Computed values

reaction WCl5(gas) + 5/2 CH3OH(gas) ⟶ W(solid) + 5/2 HCHO(gas) + 5 HCl(gas) by ωB97M-V with measured sublimation enthalpies (remark: this method missed its lab check) -> Δ_rH(298 K) 2.24 eV